TiGeO4 [Cmmm], neutral vacant O site (Va_{O}) (next to 1 Ge and 2 Ti), 24-atom host supercell; DFT (LDA); calculated maximum bandgap in the neighbourhood of the Fermi energy 0.979 eV; calculated HOMO-LUMO energy gap ΔEHL 0.979 eV
ScSbSe2Te [R3m]; rev-vdW-DF2; elastic stiffness c13 21.01 GPa; elastic stiffness c33 58.36 GPa; elastic stiffness c44 22.77 GPa; νH 0.239
(001) pyrite copper disulfide surface, d_slab = 8.6 Å; PET-OMAD-S (machine-learned potential); surface formation energy 0.27 J/m²
Hf2SnGeO8 [Immm]; DFT-PBE; aggregate compressional wave velocity VP 6.467 km s⁻¹; transverse acoustic velocity vT in polycrystalline form 3.553 km s⁻¹; Debye characteristic temperature from elastic data 515.6 K
(110) Zr2PtZn surface [P4mm], d_slab = 7.1 Å; MACE-MPA-0 (machine-learned potential); surface formation energy 1.27 J/m²
(11-20) HfVN2 surface [P-6m2], d_slab = 5.9 Å; DFT-r2SCAN; surface formation energy 2.18 J/m²
Pb3Sn, (0001) film, slab thickness of about 11 Å; DFT (LDA); work function φ 4.17 eV
SiO2 (silica) [Ima2], neutral vacant O site (Va_{O}) (site 2 of 3), 36-atom supercell, O-rich conditions; DFT-PBEsol; defect formation energy 5.50 eV
BaCuRuAs2 [I-4m2]; MACE-MPA-0 (machine-learned potential); formation energy -0.50 eV atom⁻¹
(001) anti-PbCl2-type cesium selenide surface, d_slab = 5.3 Å; DFT-PBEsol; electron affinity χ 0.95 eV
SrMg2Bi2 [P-3m1], neutral Mg interstitial, 30-atom cell, from the pure elements; DFT-r2SCAN; defect formation energy 1.76 eV
SnSi4C5 [R3m], neutral Sn self-interstitial (Sn_{i}), 30-atom host supercell; HSE06@PBE; calculated maximum bandgap in the neighbourhood of the Fermi energy 1.462 eV; calculated HOMO-LUMO energy gap ΔEHL 1.462 eV
NaGeN [P6_3mc]; DFT-PBE; a-axis length 3.104 Å; c lattice constant 10.51 Å; D_calc 4.151 g cm⁻³; ⟨dNN⟩ 2.176 Å; minimum nearest-neighbour distance 2.024 Å
SnSi3CGe3 [P1], neutral C-on-Si antisite (site 1 of 3), 32-atom cell; DFT-PBE; largest atomic shift in the host crystal 0.337 Å
Sc7AlN8 [Cmmm], neutral Sc vacancy (site 2 of 3), 32-atom cell; DFT-PBE (remark: doubtful: the moment doesn't fit the electron count, so bands are partly filled on this k-mesh); net magnetic moment of the simulation cell (spin only) 0.853 μB; highest spin magnetic moment among all atomic sites 0.101 μB
InAl2As2P [P3m1], neutral P-on-As antisite defect (P_{As}) (next to 3 Al and 1 In), 54-atom host supercell; DFT-PBEsol; calculated maximum bandgap in the neighbourhood of the Fermi energy 1.380 eV; calculated HOMO-LUMO energy gap ΔEHL 1.380 eV